Within HSE06, CdH12TeO9 [R3, no. 146] (3 GPa) is found to have a theoretical smallest direct gap of 5.968 eV.

In4Ga2Te3Se3 [P3m1] (+2.4% biaxial strain in the (0001) plane) was studied in N12-SX, where its theoretical smallest direct gap equals 0.563 eV.

LiVSe2 [R3m] was studied in mBJ, where its theoretical smallest direct gap equals 0.624 eV.

Within PBEsol0+SOC, Rb2TiWN4 [I-4, no. 82] is found to have a theoretical smallest direct gap of 3.549 eV.

C2N4O4Se3 [C2/c, no. 15] was studied in r2SCAN+D3(BJ), where its theoretical smallest direct gap equals 1.320 eV.

Within r2SCAN, CaP2GeO6 [R-3] (on the lattice of CaB2GeO6) is found to have a theoretical smallest direct gap of 4.136 eV.

Within HSE06+D3(BJ), C4Cl3CoO4Ge [R3] is found to have a theoretical smallest direct gap of 4.666 eV.

Within r2SCAN, NaSnSb [P63mc, no. 186] (remark: doubtful: the gap is so narrow that the bands may be crossed or inverted) is found to have a theoretical smallest direct gap of 0.555 eV.

Within DD-r2SCANH, MgTeMoO6 [P21212] (+1% biaxial strain in the (001) plane) is found to have a theoretical smallest direct gap of 4.975 eV.

In2AlPAs2 [P3m1, no. 156] (1.5 GPa) was studied in SCAN, where its theoretical smallest direct gap equals 0.898 eV.

Within HSEsol, As4Se2S3 [C2/c] is found to have a theoretical smallest direct gap of 1.500 eV and a median energy of the optical transitions of 4.627 eV.

Within HSE06, W2Mo2Se3Te5 [Cm, no. 8] (2 GPa) is found to have a theoretical smallest direct gap of 1.376 eV.